wurtzite-structure AlN containing 8.33 at.% magnesium and 8.33 at.% silicon relative to total cations, stress-free, single Al40Mg4Si4N48 special quasirandom structure, collective polarization reversal through the hexagonal-BN-like intermediate by GGA-PBEsol (remark: the same calculation in r2SCAN+rVV10 missed its lab check; real films switch at far lower fields) → intrinsic coercive field for forward switching, from the steepest slope of the energy path 27.2 MV/cm, backward-switching intrinsic E_c, from the steepest gradient of the energy–polarization path 27.4 MV/cm
single W vacancy at the bcc-W(310) surface, ideal bulk termination by RPBE (remark: not checked against measurements) → formation energy referenced to the bulk 0.22 eV
InCl3 on hydroxylated wurtzite ZnO (10-10) with 3.0 on-top OH, 3.0 bridging OH and 3.0 co-adsorbed H2O molecules per nm², non-dissociative adsorption, θ = 0.75 nm⁻² by r2SCAN+rVV10 (remark: not checked against measurements; counts from the monomer, though the vapour can be largely dimers; a bond of the surface opens) → adsorption energy, negative when adsorption is favourable -2.42 eV
O vacancy with added SH near the a-Al2O3/a-InGaZnO4 interface, a-InGaZnO4 side of interface 1, d = 0.2 Å by HSE06 hybrid DFT (remark: one site in one model; the passivant doesn't stay bonded at the defect; this method missed its lab check) → isotropic hyperfine coupling constant A_iso of the 33S nucleus with the most spin density, charge state +2 146.8 MHz
Sb on Ta's site in amorphous Ta2N, mean over sites by PBEsol on r2SCAN geometries (remark: not checked against measurements; a learned potential made the glass) → substitutional defect formation energy (bulk Sb and bulk Ta reservoirs) 2.26 eV
clean Si(001)-(2×1) surface, band of the Si-Si stretch of SiH2 bonded to Si (one mode per cell) at the reacting site after the step Si2H6(g) → Si2H5* + H* (at the two atoms of one dimer (bare Si and bare Si)), 2.4 nm² surface cell by GGA-PBEsol (remark: not checked against measurements; the product may have lower forms; rough, from few k-points) → in-plane infrared intensity I_x + I_y per cell 10 km/mol
gaseous GaCl3(CO), name: carbonyltrichlorogallium by PBE0-D3(BJ)//ωB97X-D3(BJ) (remark: not checked against measurements) → VIE 11.05 eV, adiabatic ionisation energy 10.60 eV, E(neutral) − E(anion) with both at the neutral equilibrium geometry 0.36 eV, EA (adiabatic) 2.04 eV, anion vertical detachment energy 3.21 eV
gaseous Si(OMe)(OtBu), name: (tert-butoxo)(methoxo)silicon by ωB97M-V//ωB97X-D3(BJ) (remark: not checked against measurements) → adiabatic ionisation energy 8.26 eV
amorphous SiO2 with 4.1 OH per nm², reaction O-H* + Si(nBu)(OH)3 → O-Si(nBu)(OH)2* + H2O (Si(nBu)(OH)3 = butyltrihydroxysilane), 1.45 nm² cell by rev-vdW-DF2//r2SCAN+rVV10 (remark: r2SCAN+rVV10 missed its lab check on barriers; one patch of a glass that a learned potential made; the slab has a lower form) → surface reaction barrier starting from the adsorbed state 1.22 eV, ΔE‡ relative to the separated reactants -0.09 eV
amorphous HfO2 with 6.7 OH/nm², reaction C3H7O* + H* → iPrOH at a full inhibitor layer of isopropanol (bound by iPrOH + OH* → C3H7O* + H2O; 5.0 per nm²), surface cell area 1.19 nm² by r2SCAN+rVV10 (remark: one patch of a glass that a learned potential made) → Bader charge of the reacting Hf atom at the transition state 2.71 e, Bader charge of the reacting H atom at the transition state 0.61 e
clean α-Al2O3(0001), surface Al atom (bonded to 6 O; 0.7 Å below the adsorbate-free surface's top heavy atom) beside reacted HCOOH (split into CHO2 (on Al) and H (on O)), adsorption density 0.73 nm⁻² by r2SCAN ΔSCF on r2SCAN+rVV10 geometries (remark: other products may be lower) → Al 2p3/2 binding energy shift relative to the substrate peak 0.05 eV, Al 2p3/2 XPS shift due to initial-state effects, measured from the substrate's own peak -0.17 eV, core-hole screening contribution to the Al 2p3/2 BE shift relative to the substrate signal 0.22 eV
amorphous mixed oxide of indium, gallium and zinc in the atomic proportions 1:3:2, O atom (neighbours Ga at 1.81 Å (which has 4 O), Zn at 1.99 Å (5 O), Zn at 2.03 Å (4 O)), defect-free cell from quench 1, reconstructed into a lower-energy geometry, 1 eV spectral smearing, energy scale anchored to the experimental peak of ZnO by r2SCAN with a full core hole (remark: not checked against measurements; a learned potential made the glass) → σ_peak (O K-edge absorption, 1st of 3 peaks) 0.94 Mb, O K-edge absorption cross section at the 2nd of 3 peaks 0.71 Mb, O K-edge XAS peak height (absolute cross section, 3rd of 3 peaks) 0.48 Mb